* Ba₂NiIrIn₄ intermetallic [Amm2, orthorhombic], (100) face, outermost layer In, subsurface BaNi and, on the other side, outermost layer In, subsurface BaIr: r²SCAN γ_avg 0.82 J m⁻², average tensile surface stress (τ_11 + τ_22)/2 0.6 N/m
* half-Heusler ScNiSb [F-43m], (100) surface, ending in Ni over ScSb, from the bulk band edges: HSE06 electron affinity (EA) 3.28 eV
* lanthanum rhodium zinc boride LaRh₂Zn₂B [P4/mmm, tetragonal], B vacancy migration, path: the easiest that leads in all three directions: r²SCAN on a learned potential's paths migration energy for three-dimensional diffusion 3.79 eV
* palladium germanide PdGe₂ [Fm3̄m, cubic], (111) face, outermost layer Ge, subsurface Pd: r²SCAN E_vac − E_F 4.48 eV